Computed values

Calculations on bulk diffusion of Re in fcc Rh with r2SCAN (remark: this method missed its lab check; not relaxed in its magnetic state) yield a substitutional rhenium–rhodium vacancy pair energy relative to the most stable rhenium state there of 1.76 eV.